Calculated properties

| Crystal | Space group | Case | Functional | Remark | Result |
|---|---|---|---|---|---|
| tetragonal LiV7 | I4/mmm, No. 139 | - | PBEsol | - | mean density of states in a window of roughly ±0.2 eV centred on EF 1.412 states/eV per atom |
| tetragonal AgHfSi2 | P4/nmm, No. 129 | - | HSE03+SOC | - | mean density of states in a window of roughly ±0.2 eV centred on EF 0.392 states/eV per atom |
| CeCu2Sn2 | I4/mmm | - | MS1 | doubtful: the cells may be in different spin or electronic states, so their differences needn't come from the stated change | mean density of states in a window of roughly ±0.2 eV centred on EF 0.365 states/eV per atom |
| Ga2S2Te | R-3m | -3% biaxial strain in the (0001) plane | r2SCAN+D3(BJ) | - | mean density of states in a window of roughly ±0.2 eV centred on EF 0.224 states/eV per atom; strain-induced change in total energy 21.47 meV per atom; half-trace of the in-plane stress tensor (compression negative) -5.431 GPa |